Simulation summary

Crystal & Symmetry & Case & Method & Remark & Result \\
\hline
ZnInGaO4 & P21/m & temperature: 300 & r²SCAN & - & maximum directional lattice thermal conductivity at 300 K from the Boltzmann transport equation with r2SCAN 12.45 W/mK; average LTC at 300 K excluding isotope scattering, from r2SCAN Boltzmann transport calculations 9.85 W/mK; four-phonon (4ph) share of scattering among the phonons responsible for heat transport at 300 K from the Peierls–Boltzmann equation in r2SCAN 16.5 %; phonon mean free path at 50% cumulative lattice thermal conductivity at 300 K (BTE, r2SCAN) 75.0 nm; r2SCAN-BTE κ_l ∥ a at 300 K 9.27 W/mK; lattice contribution to the thermal conductivity along b at 300 K (Boltzmann transport, r2SCAN meta-GGA) 12.45 W/mK \\
Fe6Zn2C & P4/mmm & - & r²SCAN & - & atomic volume 11 Å³ per atom \\
CoOs3 & Pmmm & (001) surface & r²SCAN & - & surface energy γ 1.3 J/m² \\
Ba2WO5 & Pnma & gap: HSE06, wavelength: 589, thickness: 500 & r2SCAN with independent particles and HSE06's gap, at 589 nm & - & n at 589 nm (for ħω < direct E_g) 2.12; birefringence at 589 nm (if below the direct band gap) 0.037 \\
ZrCrAs2 & P63mc & - & Meep, on r2SCAN & - & extinction ratio of the wire-grid polariser at a wavelength of 365 nm 32.0 dB; pass-axis transmittance of the wire grid at 365 nm 65 % \\
wurtzite MgSe & - & - & MPB, on r2SCAN+rVV10 with the gap of HSE06 & - & min. pitch of two adjacent waveguides operating at 1550 nm 2250 nm \\
ZrSb & Cmcm & - & Meep, on r2SCAN & - & extinction ratio of the wire-grid polariser at a wavelength of 365 nm 33.2 dB; pass-axis transmittance of the wire grid at 365 nm 64 % \\
Ba2PbO3 & P21/c & wavelength: 355, thickness: 2000, diameter: 50, bias: 3, gap: HSE06, bands: semilocal & HSE06, with r2SCAN's spin-orbit correction & - & calculated photodiode band gap 3.40 eV \\
Sc2BiSe & P63/mmc & - & r²SCAN & - & formation energy -1.3 eV atom⁻¹ \\
ZnMnFe4O8 & F-43m & - & r2SCAN+U with independent particles and r2SCAN+U's gap & - & variation of the optical absorption onset with polarisation 0.00 eV; electronic contribution to the relative permittivity at the independent-particle level 5.48; optical absorption coefficient α at 589 nm 4.30 per μm; photovoltaic efficiency limit for an absorber thickness of 50 nm 8.9 % \\
Ta2Ni3Si Laves phase(10-10) slab & - & - & r²SCAN & - & surface energy γ 2.9 J/m² \\
HoBiO3(01-12) slab & R3c & - & r²SCAN & - & surface energy γ 0.8 J/m² \\
PdS2Cl6(01-1) slab & P-1 & - & r2SCAN+rVV10 & - & surface energy γ 0.1 J/m² \\
Rb2MgGeTe4 & I-42m & - & Boltzmann equation in the hybrid HSE06 & - & relative coherence contribution to the lattice thermal conductivity at 300 K (BTE, HSE06) 12.16 %; maximum-to-minimum directional phonon thermal conductivity ratio at 300 K from HSE06 2.91; smallest principal value of the lattice thermal conductivity tensor at 300 K (HSE06) 0.45 W/mK; mode-averaged phonon linewidth normalized by frequency at 300 K with the HSE06 hybrid functional 3.0 %; average lattice thermal conductivity at 300 K from the Boltzmann transport equation (HSE06) 0.73 W/mK \\
K2TeO3 & P-3 & - & G0W0 with the Bethe-Salpeter equation (from r2SCAN) & - & energy of the lowest-lying direct excitonic state at the G₀W₀+BSE level 4.78 eV; calculated electron–hole binding energy counted in the optical gap E_opt 1.66 eV \\
Na4Mn3Sb2O10 & P-1 & - & r2SCAN+U & the magnetic order is undecided & largest local moment 4.20 Bohr magnetons; net magnetization 0.26 T; ferromagnetic stabilization energy relative to the lowest competing magnetic order -24 meV per magnetic atom \\